* CsNiI3 (space group P63/mmc): r2SCAN net magnetization 0.00 μB/atom
* gamma-molybdenum monocarbide: r²SCAN+rVV10 net magnetization 0.00 μB/atom
* double perovskite tricalcium tungstate: HSEsol net magnetization 0.00 μB/atom
* SnO2 (space group P3121): r2SCAN net magnetization 0.00 μB/atom
* ScAu$_{2}$Al intermetallic (space group Fm$\bar{3}$m, no. 225): r2SCAN net magnetization 0.00 μB/atom
* Pb4Zr3TiO12 (space group I4mm): r2SCAN net magnetization 0.00 μB/atom
* CeTiGe (space group I4/mmm): r2SCAN net magnetization 1.01 μB/atom
* CsNdZnTe$_{3}$ (cesium neodymium zinc telluride) (space group Cmcm, no. 63): r²SCAN+rVV10 (remark: 4f moments left out) net magnetization 0.00 μB/atom
* β-tantalum oxynitride (space group P2$_{1}$/c, no. 14): rev-vdW-DF2 net magnetization 0.00 μB/atom
* Sc$_{2}$MgN (scandium magnesium nitride) (space group Cmcm, no. 63): r2SCAN (remark: the magnetic order is undecided) net magnetization 0.12 μB/atom
* BiClF$_{2}$ (space group P2$_{1}$/m, no. 11): r²SCAN+rVV10 net magnetization 0.00 μB/atom
* Ti2C (space group Fd-3m): r²SCAN+rVV10 net magnetization 0.00 μB/atom
* TlAgCd$_{2}$Se$_{4}$ (thallium silver cadmium selenide) (space group Cm, no. 8): r²SCAN+rVV10 net magnetization 0.00 μB/atom
* Au$_{3}$Si (gold silicide) (space group I4/mmm, no. 139): r2SCAN net magnetization 0.00 μB/atom
* NaFe4As12 (space group Im-3): r2SCAN net magnetization 0.00 μB/atom
* Co3Pd4 (space group C2/m): PBEsol net magnetization 1.01 μB/atom
* SnDyO$_{3}$Cl (space group C2/m, no. 12): r²SCAN+rVV10 (remark: 4f moments left out) net magnetization 0.00 μB/atom
* Ba$_{2}$Sn$_{3}$O$_{8}$ (barium tin oxide) (space group C2/m, no. 12): r2SCAN net magnetization 0.00 μB/atom
* Tl$_{3}$O$_{4}$ (thallium oxide) (space group Fd$\bar{3}$m, no. 227): PBEsol net magnetization 0.00 μB/atom
* In$_{6}$MoO$_{12}$ (indium molybdenum oxide) (space group R$\bar{3}$, no. 148): r²SCAN+rVV10 net magnetization 0.00 μB/atom
* Pd14AlSn (space group P4/mmm): r2SCAN net magnetization 0.00 μB/atom
* Sr7In3O2 (space group Cmmm): PBEsol net magnetization 0.00 μB/atom
* Sr$_{2}$Ge$_{3}$O$_{8}$ (space group C2/m, no. 12): r²SCAN+rVV10 net magnetization 0.00 μB/atom
* LiThAu intermetallic (space group P4/nmm, no. 129): r2SCAN net magnetization 0.00 μB/atom
* Ca$_{3}$Al$_{2}$O$_{6}$ (tricalcium aluminate) (space group R3c, no. 161): r2SCAN net magnetization 0.00 μB/atom
* Ti2ON2 (space group P1): r2SCAN net magnetization 0.00 μB/atom
* Fe3Ni13 (space group P4/mmm): r2SCAN net magnetization 1.16 μB/atom
* V$_{5}$GaC$_{2}$ (vanadium gallium carbide) (space group Immm, no. 71): r2SCAN net magnetization 0.00 μB/atom
* PrZn$_{2}$Ge$_{2}$ (praseodymium zinc germanide) (space group I4/mmm, no. 139): r2SCAN (remark: 4f moments left out) net magnetization 0.00 μB/atom
* NbSe2Br2 (space group P-1): r²SCAN+rVV10 net magnetization 0.00 μB/atom
* LaHg$_{2}$ intermetallic (space group P6/mmm, no. 191): r²SCAN+D4 net magnetization 0.08 μB/atom
* rock-salt thorium monocarbide (space group Fm$\bar{3}$m, no. 225): r2SCAN net magnetization 0.00 μB/atom